First-principles data

Compound & Space group & System & Functional & Remark & Result \\
\hline
LaCuSb2O7Cl & P4/mmm & - & r2SCAN & - & volume per atom 14.7 Å³/atom \\
hexagonal PbNi2Y & P63/mmc & - & PET-OMat-S (machine-learned potential) & - & formation energy from the elements -0.32 eV/atom \\
tetragonal AlNi12P3 & P4/mmm & biaxial ε_∥ = +1.6%, (100) plane & HSE06 & - & D(E) averaged from about 0.4 eV below to about 0.4 eV above E_F 0.414 states/eV per atom; energy relative to the unstrained structure 4.715 meV per atom; average of the two in-plane principal stresses (tension taken as positive) 4.260 GPa \\
hexagonal Rh3Fe & P63/mmc & - & r2SCAN & not the ground state & magnetization M 1.06 Bohr magnetons per atom \\
hexagonal Zr5HfS6 & P-62m & - & SevenNet-0 (machine-learned potential) & - & volume per atom 20.0 Å³/atom \\
V3Al & Pm-3n & +1.5% biaxial strain in the (001) plane, other dimensions held & WC & - & D(E) averaged from about 0.2 eV below to about 0.2 eV above E_F 1.936 states/eV per atom \\
NaLiCuF6 & P-31m & - & r2SCAN & doubtful: it includes the strain energy of another functional's geometry & formation energy from the elements -1.98 eV/atom \\
monoclinic In3AlP3Bi & Pm & - & PET-OMAD-S (machine-learned potential) & without LO-TO splitting & highest optical phonon frequency at Γ 379 cm⁻¹ \\